Computed values

| Crystal | Functional | Remark | Intrinsic forward barrier from the minimum immediately before the transition state [eV] | E_a,rev from the local minimum directly following the TS [eV] |
|---|---|---|---|---|
| reaction AlH2Cl* → AlHCl* + H* on η2-CuAl(001) | non-spin-polarized r2SCAN+rVV10//rev-vdW-DF2 in VASP | the same calculation in rev-vdW-DF2 missed its lab check; these minima needn't be the lowest | 0.196 | 0.088 |